{"compound": "Bi2GeSe5", "space_group": "Cmc2_1", "method": "r2SCAN+rVV10", "density [g/cm³]": 6.02, "energy above competing phases [meV/atom]": 170, "cohesive energy [eV/atom]": 3.05}
{"compound": "Mn2Y2Te5", "space_group": "P-4m2", "method": "r2SCAN+rVV10", "density [g/cm³]": 5.15, "energy above competing phases [meV/atom]": 36, "cohesive energy [eV/atom]": 4.28}
{"compound": "SnBa2GeO6", "space_group": "Fm-3m", "method": "r2SCAN meta-GGA", "density [g/cm³]": 7.20, "energy above competing phases [meV/atom]": 84, "cohesive energy [eV/atom]": 5.22}
{"compound": "MnTe2", "space_group": "P-3m1", "method": "r2SCAN+rVV10", "density [g/cm³]": 6.49, "energy above competing phases [meV/atom]": -21, "cohesive energy [eV/atom]": 3.21, "states at Fermi level [per eV per atom]": 0.41, "lab value": "MnTe2 (Pa-3): density 6.15 g/cm³ (from lattice constant)"}